Calculated properties

- Pb4MgS3Se2 (I4mm): SevenNet-0 (machine-learned potential) volume per atom 26.8 Å^3/atom
- orthorhombic Zr2MoHfSi4 (Pmmm), on the lattice of HfMoW2Si4: DFT (PBEsol) DOS within ~0.2 eV of EF 0.462 states/eV per atom
- Au2Co2TeO6 (C2/m), +3% biaxial strain in the (010) plane: OFR2 DOS within ~0.4 eV of EF 0.137 states/eV per atom, spin polarization near EF -39.51 %, maximum local spin moment 2.595 μB
- tetragonal Fe2Ba2OSe2H2 (I4/mmm): DFT (PBEsol) DOS within ~0.2 eV of EF 0.407 states/eV per atom, spin polarization near EF -54.78 %, modulus of rigidity (Hill average) 31.99 GPa, VRH Young's modulus 81.18 GPa, second-order elastic constant C11 114.2 GPa, second-order elastic constant C12 59.99 GPa
- monoclinic BaSbS2F (P2_1/c): r2SCAN+D3(BJ) effective mass of electrons 0.56 m0
- tetragonal Lu2NBi (P4/nmm), at 2 GPa: HISS volume per atom 21.4 Å^3/atom
- tetragonal AlAgPdHf (P4_2/mmc): RPA@r2SCAN energy per atom referenced to the F-43m atomic arrangement 9.755 meV atom⁻¹
- monoclinic Mo3Ru (P2_1/m): r2SCAN meta-GGA formation energy 0.25 eV atom⁻¹
- tetragonal SiGe (I-4): r2SCAN meta-GGA volume per atom 21.3 Å^3/atom
- trigonal VMoW2Te8 (P3m1), -0.75% biaxial strain in the (0001) plane: MS0 maximum local spin moment 1.128 μB
- tetragonal Ga2Te3 (I4_1md), on the lattice of Al2Te3: HSE06 hybrid DFT effective mass of electrons 0.34 m0 [expt.: unstrained Ga2Te3 (α, cubic, F-43m): electron mass = 0.39 m_e]
- Au2HfSSe2 (C2/m): DFT (PBEsol) formation energy -0.60 eV atom⁻¹